1. Al<sub>3</sub>AuY [I4mm, #107]: PBEsol+SOC T<sub>c</sub> assuming an effective Coulomb repulsion μ* of 0.10 0.00 K, T<sub>c</sub> assuming an effective Coulomb repulsion μ* of 0.16 0.00 K
2. Hf3Ge2 [P4/mbm]: r2SCAN meta-GGA T<sub>c</sub> assuming an effective Coulomb repulsion μ* of 0.10 1.5 K, T<sub>c</sub> assuming an effective Coulomb repulsion μ* of 0.16 0.39 K
3. YZn<sub>5</sub> [P6/mmm, #191]: r2SCAN meta-GGA T<sub>c</sub> assuming an effective Coulomb repulsion μ* of 0.10 0.52 K, T<sub>c</sub> assuming an effective Coulomb repulsion μ* of 0.16 0.00 K
4. HfPdGa [P-62c]: PBEsol+SOC T<sub>c</sub> assuming an effective Coulomb repulsion μ* of 0.10 1.1 K, T<sub>c</sub> assuming an effective Coulomb repulsion μ* of 0.16 0.33 K
5. Mg3Ru2 [P4132]: r2SCAN meta-GGA T<sub>c</sub> assuming an effective Coulomb repulsion μ* of 0.10 0.00 K, T<sub>c</sub> assuming an effective Coulomb repulsion μ* of 0.16 0.00 K
6. Pt<sub>8</sub>Ti [I4/mmm, #139]: r2SCAN meta-GGA T<sub>c</sub> assuming an effective Coulomb repulsion μ* of 0.10 0.29 K, T<sub>c</sub> assuming an effective Coulomb repulsion μ* of 0.16 0.00 K
7. hcp Os: r2SCAN meta-GGA T<sub>c</sub> assuming an effective Coulomb repulsion μ* of 0.10 1.4 K, T<sub>c</sub> assuming an effective Coulomb repulsion μ* of 0.16 0.27 K
8. D03 AlCu<sub>3</sub>: r2SCAN meta-GGA T<sub>c</sub> assuming an effective Coulomb repulsion μ* of 0.10 0.00 K, T<sub>c</sub> assuming an effective Coulomb repulsion μ* of 0.16 0.00 K
9. Cu<sub>2</sub>Y [Imma, #74]: r2SCAN meta-GGA T<sub>c</sub> assuming an effective Coulomb repulsion μ* of 0.10 1.3 K, T<sub>c</sub> assuming an effective Coulomb repulsion μ* of 0.16 0.37 K
10. HfNi2Si2 [I4/mmm]: PBEsol+SOC T<sub>c</sub> assuming an effective Coulomb repulsion μ* of 0.10 0.00 K, T<sub>c</sub> assuming an effective Coulomb repulsion μ* of 0.16 0.00 K
11. LaNiSi<sub>2</sub> [Cmcm, #63]: r2SCAN meta-GGA T<sub>c</sub> assuming an effective Coulomb repulsion μ* of 0.10 1.1 K, T<sub>c</sub> assuming an effective Coulomb repulsion μ* of 0.16 0.16 K
12. MoPt2-type Ni<sub>2</sub>V: r2SCAN meta-GGA T<sub>c</sub> assuming an effective Coulomb repulsion μ* of 0.10 0.72 K, T<sub>c</sub> assuming an effective Coulomb repulsion μ* of 0.16 0.00 K